At the PBEsol level, Ga4Pd3PtBa2 [C222] shows a N(E) within ~0.4 eV of EF of 0.533 states/eV per atom.
At the LDA level, the (001) surface of β-FeB [Pnma] (5.9 Å film) shows a net magnetic moment μ of 0.86 μB per atom.
At the r2SCAN level, Bi3FeBa4O12 [Im-3m] shows a max. atomic spin moment ms of 3.852 Bohr magnetons.
At the PET-MAD-S 1.6 (machine-learned potential) level, InZnBa3Ge2 [C2/c] shows a formation energy per atom of -0.63 eV atom⁻¹.
According to HSE06, a neutral S vacancy in a sheet of Hf3S3Se2Te (36-atom cell) (remark: doubtful) has an E_vac − E_CBM of 4.52 eV.
At the r2SCAN level, In incorporated on the Zn sublattice (InZn) (site 1 of 3) in Zn3Hg2CdS6 [P3m1] (1-in-12 replacement) shows a length of lattice vector a of 3.989 angstrom, a unit-cell parameter c of 19.98 angstrom, an average distance from the impurity site to the 4 nearest atoms of 2.530 angstrom and a relative change in mean atomic volume of 1.761 %.
At the mBEEF level, Al3Pd4La [C2/m] shows a reflectivity at 589 nm of 65.78 %, a n(589 nm) of 1.307, an extinction coefficient at 589 nm of 3.155, a n(193 nm) of 1.467 and an extinction coefficient at 193 nm of 1.644.
According to SG4, Au3AgIn3Sn [Pmm2] has a N(E) within ~0.4 eV of EF of 0.325 states/eV per atom.
At the r2SCAN+SOC level, the CaBa2F6(010) surface [Immm] (11.9 Å slab) shows an IP of 6.83 eV.
At the HSE06 level, the ordered AlP0.4Sb0.6(11-20) surface [R3m] (8.3 Å slab) shows an IP of 5.52 eV.
According to PBEsol, Ni incorporated on the Ag sublattice (NiAg) (5-fold site) in Ag2HPO4 [P3112] (1-in-6 replacement) (remark: doubtful: the moment doesn't fit the electron count, so bands are partly filled on this k-mesh) has a total spin moment ms of the cell of 1.573 Bohr magnetons and a max. atomic spin moment ms of 1.309 Bohr magnetons.
According to HSE06, the TaAgRb2S4(010) surface [Fddd] (6.8 Å slab) has an E_vac − E_CBM of 2.05 eV.
According to BEEF-vdW, Hf3ZrCo4Ni4In4 [P-43m] has a N(E) within ~0.4 eV of EF of 0.768 states/eV per atom, a spin polarisation near the Fermi level of -13.52 % and a max. atomic spin moment ms of 0.802 Bohr magnetons.
According to r2SCAN+SOC, Cd2SnSiP4 [I-4] (remark: doubtful: it includes the strain energy of another functional's geometry) has a formation energy per atom of -0.23 eV atom⁻¹.
According to r2SCAN, Ag incorporated on the Pt sublattice (AgPt) (site 3 of 4) in Pt9RuMg2 [P4/mmm] (1-in-18 replacement) has a N(E) within ~0.4 eV of EF of 0.881 states/eV per atom.
At the AM05 level, Ni substituting for Rh in ScRh2Si2 [I4/mmm] (1 in 10) (remark: doubtful: it includes the strain energy of another functional's geometry) shows a substitutional energy of 0.75 eV.